Simulation summary

At the r2SCAN with half a core hole level, an O atom (neighbours Ga at 1.95 Å (which has 4 O), Ga at 1.95 Å (4 O), In at 2.25 Å (5 O), Zn at 2.32 Å (4 O); 1.58 Å from the defect) at an O vacancy (charge +2; the missing O was bonded to 1 In, 1 Ga and 1 Zn; nearest metals Ga at 1.9 Å, Zn at 2.1 Å, In at 3.0 Å, In at 3.1 Å and In at 3.4 Å) in amorphous In-Ga-Zn oxide (In:Ga:Zn = 1:2:1) (remark: such values missed their lab check; a learned potential made the glass; the structure isn't a minimum in HSE06; includes a lasting rearrangement of the glass) shows a shift of the onset of the O K-edge absorption (relative to the same atom without the defect) of 0.27 eV and a shift of the centroid of the O K-edge absorption (relative to the same atom without the defect) of -0.45 eV.